Computed values

cubic ScMgPtAu (No. 216) was studied in r²SCAN, where its R(450 nm) equals 40 %, its R(550 nm) equals 51 %, its R(633 nm) equals 74 % and its R(650 nm) equals 78 %.

monoclinic Au4GaGe (No. 10) was studied in r²SCAN, where its R(450 nm) equals 67 %, its R(550 nm) equals 71 %, its R(633 nm) equals 73 % and its R(650 nm) equals 73 %.

Within r²SCAN, L12 ZrAl3 (Pm-3m) is found to have a R(450 nm) of 49 %, a R(550 nm) of 44 %, a R(633 nm) of 46 % and a R(650 nm) of 47 %.

orthorhombic La4PtAg3 (No. 25) was studied in r²SCAN, where its R(450 nm) equals 42 %, its R(550 nm) equals 45 %, its R(633 nm) equals 57 % and its R(650 nm) equals 59 %.

hexagonal Ca2YCu9 (No. 194) was studied in r²SCAN, where its R(450 nm) equals 53 %, its R(550 nm) equals 62 %, its R(633 nm) equals 67 % and its R(650 nm) equals 69 %.

Within r²SCAN+rVV10, orthorhombic PdBiSb (No. 31) is found to have a R(450 nm) of 66 %, a R(550 nm) of 66 %, a R(633 nm) of 65 % and a R(650 nm) of 65 %.

cubic BaZn3P3 (No. 223) was studied in r²SCAN, where its R(450 nm) equals 33 %, its R(550 nm) equals 25 %, its R(633 nm) equals 20 % and its R(650 nm) equals 18 %.

monoclinic Mg4In2Ga5 (No. 10) was studied in r²SCAN, where its R(450 nm) equals 81 %, its R(550 nm) equals 87 %, its R(633 nm) equals 88 % and its R(650 nm) equals 88 %.

rhombohedral IrPt2Ag (No. 166) was studied in r²SCAN, where its R(450 nm) equals 68 %, its R(550 nm) equals 71 %, its R(633 nm) equals 72 % and its R(650 nm) equals 73 %.

Within r²SCAN+U, orthorhombic MnGa2AsO8 (No. 65) is found to have a R(450 nm) of 20 %, a R(550 nm) of 17 %, a R(633 nm) of 13 % and a R(650 nm) of 13 %.

Within r²SCAN, rhombohedral Pt3Cu4 (No. 146) is found to have a R(450 nm) of 59 %, a R(550 nm) of 62 %, a R(633 nm) of 64 % and a R(650 nm) of 65 %.

Within r²SCAN, hexagonal Ti2RhPdAl2 (No. 187) is found to have a R(450 nm) of 57 %, a R(550 nm) of 57 %, a R(633 nm) of 59 % and a R(650 nm) of 59 %.

tetragonal La3YRu8P8 (No. 123) was studied in r²SCAN, where its R(450 nm) equals 46 %, its R(550 nm) equals 43 %, its R(633 nm) equals 42 % and its R(650 nm) equals 42 %.

monoclinic La3Ag8Al3 (No. 12) was studied in r²SCAN, where its R(450 nm) equals 54 %, its R(550 nm) equals 60 %, its R(633 nm) equals 61 % and its R(650 nm) equals 60 %.

Within r²SCAN, cubic LaYCuGa (No. 216) is found to have a R(450 nm) of 52 %, a R(550 nm) of 50 %, a R(633 nm) of 52 % and a R(650 nm) of 54 %.

Within r²SCAN+rVV10, IrBi4 (I41/a) is found to have a R(450 nm) of 56 %, a R(550 nm) of 53 %, a R(633 nm) of 56 % and a R(650 nm) of 56 %.

Within r²SCAN, orthorhombic Mg2Au8Al (No. 71) is found to have a R(450 nm) of 68 %, a R(550 nm) of 71 %, a R(633 nm) of 75 % and a R(650 nm) of 76 %.

tetragonal LaNiRhSbP (No. 129) was studied in r²SCAN, where its R(450 nm) equals 47 %, its R(550 nm) equals 48 %, its R(633 nm) equals 51 % and its R(650 nm) equals 50 %.

monoclinic ScAgAu4 (No. 12) was studied in r²SCAN, where its R(450 nm) equals 39 %, its R(550 nm) equals 46 %, its R(633 nm) equals 54 % and its R(650 nm) equals 56 %.

Within r²SCAN, hexagonal NbRhAl (No. 194) is found to have a R(450 nm) of 65 %, a R(550 nm) of 63 %, a R(633 nm) of 64 % and a R(650 nm) of 64 %.

rhombohedral BaAu6Al (No. 166) was studied in r²SCAN, where its R(450 nm) equals 55 %, its R(550 nm) equals 63 %, its R(633 nm) equals 61 % and its R(650 nm) equals 61 %.

Within r²SCAN, NaPb2RhO6 (R3) is found to have a R(450 nm) of 20 %, a R(550 nm) of 26 %, a R(633 nm) of 26 % and a R(650 nm) of 25 %.

CoIr3 (Imm2) was studied in r²SCAN, where its R(450 nm) equals 66 %, its R(550 nm) equals 67 %, its R(633 nm) equals 68 % and its R(650 nm) equals 68 %.

Within r²SCAN, cubic Y2Rh6P (No. 225) is found to have a R(450 nm) of 48 %, a R(550 nm) of 61 %, a R(633 nm) of 57 % and a R(650 nm) of 56 %.